DFT-PBEsol gives a thin (10-10)-oriented layer of Ca2Ag (thickness ≈ 7 Å, Sr substituted for the outermost Ca) a mean distance to the closest neighbouring atom of 3.033 Å, a distance between the outermost atomic planes of 6.063 Å and a d_NN between a substituted site and the rest of the film of 3.160 Å.

DFT-r2SCAN predicts that the (101) facet of tetragonal TaPt [P4/mmm] (4.6 Å thick film) has a mean distance to the closest neighbouring atom of 2.681 Å, a separation of the film's two opposite outermost atomic planes of 2.723 Å and a minimum interatomic distance of 2.681 Å.

DFT-r2SCAN predicts that the (11-20) facet of trigonal Mo2CrRuN4 [P3m1] (4.2 Å thick film) has a mean distance to the closest neighbouring atom of 1.926 Å, a separation of the film's two opposite outermost atomic planes of 2.964 Å and a minimum interatomic distance of 1.805 Å.

DFT-r2SCAN predicts that the (11-20) facet of hexagonal La2Ni2GeSi [P-6m2] (8.1 Å thick film) has a mean distance to the closest neighbouring atom of 2.531 Å, a separation of the film's two opposite outermost atomic planes of 6.403 Å and a minimum interatomic distance of 2.260 Å.

DFT-r2SCAN predicts that the (010) surface of NaNiO2 [Pmmn] (9.0 Å film) has a mean distance to the closest neighbouring atom of 1.988 Å, a separation of the film's two opposite outermost atomic planes of 7.057 Å and a minimum interatomic distance of 1.855 Å.

DFT-PBEsol gives the (001) surface of MgTbNi [Cmcm] (9.9 Å film) a mean distance to the closest neighbouring atom of 2.612 Å, a separation of the film's two opposite outermost atomic planes of 8.149 Å and a minimum interatomic distance of 2.428 Å.

DFT-PBEsol predicts that the (001) surface of AlSn4 [Ccce] (13.2 Å film) has a mean distance to the closest neighbouring atom of 2.858 Å, a separation of the film's two opposite outermost atomic planes of 11.79 Å and a minimum interatomic distance of 2.772 Å.

DFT-HSE06 gives the (100) facet of orthorhombic Cd3Hg2Te5 [Imm2] (9.2 Å thick film) a mean distance to the closest neighbouring atom of 2.781 Å, a separation of the film's two opposite outermost atomic planes of 7.466 Å and a minimum interatomic distance of 2.768 Å.

DFT-PBEsol gives the (11-20) surface of AgMnSe2 [R3m] (3.7 Å film) (remark: not the ground state) a mean distance to the closest neighbouring atom of 2.420 Å, a separation of the film's two opposite outermost atomic planes of 2.628 Å and a minimum interatomic distance of 2.344 Å.

DFT-HSE06 predicts that the (010) surface of Sr2PdO4 [Pbam] (9.8 Å film) has a mean distance to the closest neighbouring atom of 2.121 Å, a separation of the film's two opposite outermost atomic planes of 8.553 Å and a minimum interatomic distance of 2.010 Å.

DFT-r2SCAN predicts that the (11-20) facet of O3-sodium cobalt oxide [R-3m] (5.8 Å thick film) (remark: doubtful: the run may have ended in a false, metastable or unconverged electronic or spin state) has a mean distance to the closest neighbouring atom of 1.989 Å, a separation of the film's two opposite outermost atomic planes of 5.021 Å and a minimum interatomic distance of 1.818 Å.

DFT-PBEsol gives the (001) facet of cubic manganese [Pm-3n] (11.5 Å thick film) (remark: doubtful) a mean distance to the closest neighbouring atom of 2.227 Å, a separation of the film's two opposite outermost atomic planes of 11.21 Å and a minimum interatomic distance of 2.134 Å.

DFT-PBEsol predicts that the (100) facet of monoclinic Ni4ZnO5 [C2/m] (12.8 Å thick film) (remark: not the ground state; doubtful) has a mean distance to the closest neighbouring atom of 1.927 Å, a separation of the film's two opposite outermost atomic planes of 12.37 Å and a minimum interatomic distance of 1.787 Å.

DFT-PBEsol gives the (110) surface of Fe5CoPt4 [Pmmm] (6.5 Å film) a mean distance to the closest neighbouring atom of 2.544 Å, a separation of the film's two opposite outermost atomic planes of 4.317 Å and a minimum interatomic distance of 2.427 Å.

DFT-HSE06 gives the (001) surface of MgZrN2 [Pnma] (11.1 Å film) a mean distance to the closest neighbouring atom of 2.064 Å, a separation of the film's two opposite outermost atomic planes of 9.384 Å and a minimum interatomic distance of 1.929 Å.

DFT-r2SCAN predicts that the (010) facet of orthorhombic TaNiP [Pnma] (5.3 Å thick film) has a mean distance to the closest neighbouring atom of 2.329 Å, a separation of the film's two opposite outermost atomic planes of 3.836 Å and a minimum interatomic distance of 2.214 Å.